Computed values

Within r2SCAN+rVV10, NaAuSe (Cmme, No. 67) is found to have a magnetic moment of 0.00 μB per atom.
palladium hydride (PdH) (R3m, No. 160) was studied in linear response in PBEsol, where its electron-phonon coupling λ equals 1.76.
NaSi2BO6 (P43) was studied in r2SCAN, where its magnetic moment equals 0.00 μB per atom.
LiRaF$_{3}$ (P4/nmm, No. 129) was studied in HSE06, where its volume equals 15.1 Å³ per atom.
Within r2SCAN+rVV10, thallium triiodide (TlI$_{3}$) (C2/m, No. 12) is found to have a magnetic moment of 0.00 μB per atom.
Within r2SCAN, Hf$_{2}$GeWN$_{6}$ (R3, No. 146) is found to have a volume of 11.5 Å³ per atom.
Within HSE06, Lu$_{2}$HgS$_{4}$ (Fd$\bar{3}$m, No. 227) is found to have a theoretical band gap of 1.22 eV.
Within r2SCAN, K$_{2}$NbO$_{3}$(OH) (P1, No. 1) is found to have a volume of 13.9 Å³ per atom.
Within r2SCAN, Ru$_{3}$P$_{2}$ (P$\bar{3}$m1, No. 164) is found to have a volume of 13.8 Å³ per atom.
Within PBE, Ta$_{2}$Ru$_{3}$RhB$_{4}$ (P1, No. 1) is found to have a theoretical band gap of 0.00 eV.
RbAlSn (P4/nmm) was studied in PBEsol, where its resistivity at 300 K of a square wire 8 nm wide equals 61.6 μΩ cm.
SrLa$_{3}$SnSe$_{3}$ (Pm$\bar{3}$m, No. 221) was studied in r2SCAN+rVV10, where its magnetic moment equals 0.00 μB per atom.
Within PBEsol, V$_{4}$AlGeC$_{2}$ (P$\bar{6}$m2, No. 187) is found to have a phonon-limited resistivity at 300 K of 16.0 μΩ cm.
Cd2At2IO9(IO3) (P21) was studied in r2SCAN+D4, where its energy above competing phases equals 10 meV/atom.
Within r2SCAN+rVV10, Ga$_{4}$SnS$_{4}$ (I$\bar{4}$, No. 82) is found to have a magnetic moment of 0.00 μB per atom.
Within HSE06, CuAlSi2As4 (I-4) is found to have a volume of 21.1 Å³ per atom.
Within r2SCAN, Na2MgF4 (Cmmm) is found to have a magnetic moment of 0.00 μB per atom.
Within r2SCAN+D4, LiCd$_{2}$Br$_{2}$Cl$_{3}$ (P3m1, No. 156) is found to have a formation energy of -1.42 eV per atom.
RbMgBO$_{3}$ (P2$_{1}$3, No. 198) was studied in r2SCAN, where its electron effective mass equals 0.52 electron masses.
Within r2SCAN, of the electrons alone, scandium oxyiodide (ScOI) (Pmmn, No. 59) is found to have a birefringence of 0.354 and a refractive index of 2.122.
Within r2SCAN, BeHI (Pna2$_{1}$, No. 33) is found to have a formation energy of -0.34 eV per atom.
Within HSE06, CsBi$_{3}$O$_{4}$I$_{2}$ (Amm2, No. 38) is found to have a magnetic moment of 0.00 μB per atom.
Rh$_{2}$Si$_{3}$Te$_{3}$ (R$\bar{3}$, No. 148) was studied in HSE06, where its theoretical least direct gap equals 1.17 eV.
TaNbS4 (P-3m1) was studied in r2SCAN, for the best-conducting or the mean polarisation (remark: above a zero of ε1 at 2.61 eV that is too damped to count), where its energy of the lowest plasmon for the best-conducting or the mean polarisation equals 21.21 eV.
Within r2SCAN, cubic perovskite CsHgCl$_{3}$ is found to have a theoretical band gap of 0.00 eV.
PdSeS (P2$_{1}$3, No. 198) (wavelength: 633, thickness: 10) was studied in r2SCAN, from the optical spectrum, where its plasma energy of the free electrons equals 3.44 eV.
Re$_{3}$BeAlSi$_{4}$ (Cm, No. 8) was studied in time-dependent LDA, where its main peak of electron energy loss by TDDFT equals 22.3 eV.
Within r2SCAN, W$_{3}$Pt (P6$_{3}$/mmc, No. 194) is found to have a density of 19.71 g/cm³, an energy above competing phases of 220 meV/atom, a cohesive energy of 7.31 eV/atom and a states at Fermi level of 1.15 per eV per atom.
Within r2SCAN, zircon-type lutetium phosphate (I4$_{1}$/amd, No. 141) is found to have a static dielectric constant of 8.7.
Within r2SCAN, NaCaC$_{2}$ (Imm2, No. 44) is found to have a magnetic moment of 0.00 μB per atom.
CaAl2Si2-type BaCd$_{2}$As$_{2}$ (P$\bar{3}$m1, No. 164) (temperature: 600) was studied in self-consistent phonons (a learned potential corrected by r2SCAN+rVV10, on DFT's structure as the potential relaxed it when warm), where its temperature from which it is stable by SCPH in a potential corrected to r2SCAN equals 0.0 K.
Within r2SCAN, RbLiO (Pnma, No. 62) is found to have a density-of-states mass of the electrons of 0.43 mₑ, an electron mass in the lightest direction of 0.37 mₑ, an electron mass in the heaviest direction of 0.48 mₑ, an electrons' distance to the next band at their edge of 1.61 eV, a density-of-states mass of the holes of 29.20 mₑ and a hole mass in the lightest direction of 7.87 mₑ.